Computed values

Compound; Symmetry; observed; Theory; Calculated band gap E_g [eV]
Sr2H2S3O12; C2/c; -; DD-r2SCANH with spin-orbit coupling; 10.3
Ba2SiTeS3; P21/m; -; HSEsol; 3.2
lambda-MnO2; -; MnO2 (β, P42/mnm): band gap 0.26 eV; PBE+U; 1.7
Rb2LuYO4; Pmma; -; DFT-HSE06; 5.3